Simulation summary

At the transition-state theory on r2SCAN+rVV10 (no better than guessing on published processes) level, the initial uptake of MoCl5 after the inhibitor 3-hexyne (100 Pa; a layer with a one-molecule gap in each cell wherever it stays) on bare Mo(110) versus amorphous TiO2 with 4.1 OH per nm² (precursor at 10 Pa) (remark: this method missed its lab check on sticking probabilities; first steps on ideal surfaces, not a film's selectivity; one patch of a glass that a learned potential made; this approach missed its lab check on selectivity; uptake on Mo(110) may be too high; uptake on TiO2 is rough) shows a log10 of the uptake rate ratio of Mo(110) to TiO<sub>2</sub> at 250 °C of 0.0, a log10 of the uptake rate ratio of Mo(110) to TiO<sub>2</sub> at 400 °C of 0.1 and a log10 of the uptake rate ratio of Mo(110) to TiO<sub>2</sub> at 550 °C of 0.4.